1. MgO2Sr [Pnma]: HSE06 computed band-gap energy 5.25 eV
2. Mn2NZn [Cmcm], (001)-oriented surface: r2SCAN surface energy per unit area 1.13 J/m2